Formula, Theory, Remark, "Common logarithm of the rate constant of the forward reaction in s⁻¹ per site, at 200 °C and unit coverages", "Common logarithm of the rate constant of the forward reaction in s⁻¹ per site, at 300 °C and unit coverages", "Common logarithm of the rate constant of the forward reaction in s⁻¹ per site, at 400 °C and unit coverages", "log10 of the reverse rate constant in s⁻¹ at 300 °C, per site at unit coverages"
step AlCl(ad) + H(ad) → Al(ad) + HCl(ad) on the Al termination of Ni2Al3(10-11), harmonic transition-state theory on rev-vdW-DF2, "this method missed its lab check on barriers; probably too high; only an estimate, as no saddle converged", -10.4, -6.0, -2.9, 9.8